## Zr4TiCN4 in Immm
PET-OMAD-S (machine-learned potential) results
B0: 239 GPa

## As1 Ga4 In2 P5 in #8
SevenNet-l3i5 (machine-learned potential) results
B0: 62 GPa

## B3 Ca3 Li1 Mg1 N6 in #166
PET-OMat-S (machine-learned potential) results
B0: 90 GPa

## Na2TiMoO6 in R3
PET-MAD-S 1.6+D3(BJ) (machine-learned potential) results
B0: 114 GPa

## Al4 As1 Sb3 in #215
DFT-r2SCAN results
B0: 60 GPa

## PdCo2IrSi8 in P2/m
MACE-MPA-0 (machine-learned potential) results
B0: 172 GPa

## Cd1 Cu1 Mg2 O8 Zn4 in #6
SevenNet-0 (machine-learned potential) results
B0: 121 GPa

## TiAlGa2O6 in R3
MACE-MPA-0 (machine-learned potential) results
B0: 191 GPa

## SnPbO2 in P4mm
DFT (LDA) results
B0: 46 GPa

## Ga2 S1 Te2 in #9
r²SCAN+rVV10 results
B0: 32 GPa

## Bi4 S1 Sb4 Se1 Te10 in #1
SevenNet-l3i5+D3(BJ) (machine-learned potential) results
B0: 37 GPa

## Cu2ClI in Pmc21
DFT-PBE results
B0: 45 GPa

## ScAlN2 in P4/mmm
DFT (LDA) results
B0: 239 GPa

## Zr2Sn2S7Se in P3m1
PET-OMat-S+D3(BJ) (machine-learned potential) results
B0: 38 GPa

## LaSi2TaO8 in I-4m2
MACE-MPA-0 (machine-learned potential) results
B0: 179 GPa

## Ge4 Si5 Sn3 in #157
MACE-MPA-0 (machine-learned potential) results
B0: 66 GPa

## Al2SbAs in P-4m2
RPBE+D3 results
B0: 61 GPa

## Al4 Cu2 Ni1 in #160
EAM (force field) results
B0: 78 GPa

## Cu1 In1 Y2 in #123
DFT-r2SCAN results
B0: 68 GPa

## zincblende SiSn
GFN1-xTB (tight binding) results
B0: 64 GPa

## Al2 As1 In1 Sb2 in #8
DFT-PBE results
B0: 49 GPa

## In2 P1 Sb1 in #156
r²SCAN+rVV10 results
B0: 55 GPa

## Sc2InAl2N5 in R3m
DFT (LDA) results
B0: 231 GPa

## Cs4 I12 Pb3 Sn1 in #6
PET-OMat-S (machine-learned potential) results
B0: 9 GPa

## TaNbAs2P2 in Cm
PET-MAD-S 1.6 (machine-learned potential) results
B0: 127 GPa

## Al1 Ga1 S3 in #12
DFT-PBEsol results
B0: 77 GPa

## Ge2 Hf1 Si2 Ti1 in #5
PET-MAD-S 1.6 (machine-learned potential) results
B0: 116 GPa

## Pd1 Pt1 Si2 in #26
MACE-MPA-0 (machine-learned potential) results
B0: 166 GPa

## Al4 Co6 Ta1 Ti1 in #25
MACE-MPA-0 (machine-learned potential) results
B0: 193 GPa

## W3MoB8 in P3m1
PET-MAD-S 1.6 (machine-learned potential) results
B0: 265 GPa

## corundum-type indium oxide in #167
DFT-PBE results
B0: 150 GPa
lab value: bulk modulus = 215.1 GPa (hexagonal)

## C6 Nb2 Sr1 Ta1 in #8
PET-MAD-S 1.6 (machine-learned potential) results
B0: 169 GPa